Computed values

formula  case  functional  remark  formation energy at the electrode's Fermi level (against N2 molecules and O2 molecules) [eV]
N on O's site in a stack of monoclinic HfO2(010) between Mo(110) electrodes  7.1 Å from the electrode's outer plane at interface 1, in the monoclinic HfO2, at a site bonded to 3 Hf, 9.4×10¹³ per cm²  HSE06  one site in one model; not checked against measurements  3.52